HSE06 predicts that MoSi2-type Zr2Pd [I4/mmm] (+4.5% shear strain between [110] and [001]) has a density of states within about 0.2 eV of the Fermi level of 0.525 states/eV per atom, a mean Fermi velocity of 5.583 10⁵ m/s, an energy relative to the unstrained cell of 8.236 meV/atom and a shear stress of 2.978 GPa. AM05 gives rock-salt cadmium(II) selenide (under biaxial strain of +1% in the (001) plane) a density of states within about 0.2 eV of the Fermi level of 0.304 states/eV per atom and a mean Fermi velocity of 4.075 10⁵ m/s. LDA gives tetragonal ordered Ba0.5Sr0.5Ga [P4/mmm, #123] a density of states within about 0.2 eV of the Fermi level of 0.628 states/eV per atom and a mean Fermi velocity of 5.165 10⁵ m/s. r2SCAN+rVV10 gives orthorhombic ordered Ti0.5Hf0.5B [Amm2, #38] a density of states within about 0.2 eV of the Fermi level of 0.478 states/eV per atom, a mean Fermi velocity of 4.309 10⁵ m/s, a Drude plasma energy (mean over directions) of 4.787 eV and a resistivity times mean free path, ρλ (mean over directions) of 10.62 10⁻¹⁶ Ω m². rev-vdW-DF2 gives hexagonal Ti2Se [P6_3/mmc, #194] (under biaxial strain of -3.6% in the (0001) plane) a density of states within about 0.2 eV of the Fermi level of 0.525 states/eV per atom, an energy relative to the unstrained cell of 30.13 meV/atom and a mean in-plane stress, positive in tension of -8.138 GPa. mBEEF predicts that hexagonal SrSn5 [P6/mmm, #191] has a density of states within about 0.2 eV of the Fermi level of 0.468 states/eV per atom. vdW-DF2 gives antifluorite Be2Si a density of states within about 0.2 eV of the Fermi level of 0.126 states/eV per atom. OFR2 gives trigonal La2AgGa3 [P3m1, #156] (under 1.5 GPa) a density of states within about 0.2 eV of the Fermi level of 0.253 states/eV per atom.